Simulation summary

the second transition state in the aqueous cleavage of the Ga-O bond of Ga(OH)2(H2O)-OGa(OH)2(H2O) (a cluster model of Ga2O3) by two HF (3 further explicit waters, etchant at 1 mol/L, its parts already together, a path on which the metal first binds the new group; at this point: Ga-F forms) was studied in ωB97M-V/SMD//B3LYP-D4, where its Wiberg index for the partially formed Ga-F bond equals 0.07.